Computed values

NiSi2 (Fm-3m), unsupported 1.24-nm-thick nanosheet with (111) faces, made, 12-atomic-layer slab, Si-terminated on both sides, unrelaxed spacing of 0.78 Å to the subsurface Ni layer, ordered N adlayer of 8 atoms/nm² on the top surface | r²SCAN (remark: the adsorbed layer is unstable against desorbing as molecules) | adsorption height of N relative to the highest film atom: 0.64 Å | shortest N–Si adsorbate–substrate distance: 1.70 Å | shortest N–Ni adsorbate–substrate distance: 1.96 Å